marcasite-type iron diselenide [Pnnm, #58] by HSE06 + spin-orbit coupling → Seebeck tensor component Saa at 900 K without doping 224 μV/K, b-axis Seebeck coefficient αb (undoped, T = 900 K) 47 μV/K, Seebeck coefficient Sc of the undoped material at 900 K 229 μV/K
Ag3AuZn2 [C2/m], 197Au Mössbauer spectrum by r²SCAN → ΔEQ(Au) 0.80 mm/s, electric field gradient Vzz at Au 7.38 ×10²¹ V/m², EFG asymmetry parameter η at the Au site 0.40
Ag3IrSc4 [R-3m, #166], 193Ir Mössbauer effect by r²SCAN → ΔEQ(Ir) 1.32 mm/s, electric field gradient Vzz at Ir 8.59 ×10²¹ V/m², EFG asymmetry parameter η at the Ir site 0.00
SnHfO4 [Cmmm, #65], Sn antisite on the Hf site (SnHf), growth conditions giving the lowest defect formation energy by r2SCAN with HSE06 band edges → energy of formation for net charge 0 with the electron chemical potential at the VBM 0.02 eV